Calculated properties

orthorhombic Ba5As2P in #40 | PET-MAD-S 1.6 (machine-learned potential) (remark: doubtful: the cell and its end members may not have kept one structure) | excess enthalpy over a mechanical mixture of P63/mcm Ba5As3 and P63/mcm Ba5P3: 2.081 meV per atom